Computed values

LDA gives a neutral O interstitial (O$_\text{i}$) in MgZn$_{5}$O$_{6}$ (space group P-4m2, #115) (48-site supercell, all Δμ = 0 relative to the elemental phases) (remark: doubtful: it includes the strain energy of another functional's geometry) a defect formation energy of 1.1 eV.
r2SCAN gives a neutral Sn-site vacancy (V$_\text{Sn}$) (site 1 of 3) in Mg$_{6}$Sn$_{5}$Bi (space group C2/m, #12) (24-site supercell, all Δμ = 0 relative to the elemental phases) a defect formation energy of 0.4 eV.
r2SCAN predicts that BaAg$_{2}$Al$_{2}$ (space group P4/nmm, #129) has an energy of formation of -0.2 eV/atom.
MS2 gives a neutral C-on-Ge antisite (next to 2 Ge and 2 Si) in Ge3Si2C3 (space group Fmm2) (40-atom cell) a calculated widest gap near the Fermi level of 0.641 eV and a calculated gap between filled and empty levels of 0.641 eV.
r2SCAN+SOC gives MgLa$_{2}$Al (space group P4/mmm, #123) a density of states within about 0.4 eV of the Fermi level of 0.762 states/eV per atom.
WC gives Au$_{4}$Cu$_{3}$Ga (space group Fmmm, #69) a calculated band gap of 0.0 eV.
HSE06 predicts that Y$_{9}$Al$_{3}$SO$_{2}$ (space group P-3m1, #164) has a calculated band gap of 0.0 eV.
PBEsol gives As at the Se position (As$_\text{Se}$) in MgSe (magnesium selenide) (space group P4$_{2}$/mnm, #136) (substitution level 1/16) a net spin moment of the cell of 1 μB and a largest spin moment on one atom of 0.407 μB.
HSE06 predicts that Cd$_{2}$SnPbP$_{3}$Sb (space group P1, #1) has a calculated band gap of 0.3 eV.
HSE06 predicts that RuO2 (space group Pa-3) has a density of states within about 0.4 eV of the Fermi level of 0.284 states/eV per atom.
HSE06 gives a neutral As-on-Ga antisite (next to 6 Sb) in In4Ga3As2Sb5 (space group P1) (28-atom cell) a density of states within about 0.4 eV of the Fermi level of 0.430 states/eV per atom.
PBEsol gives C15 TaCo$_{2}$ a density of states within about 0.4 eV of the Fermi level of 1.392 states/eV per atom, a spin polarisation near the Fermi level of -11.04 % and a largest spin moment on one atom of 0.321 μB.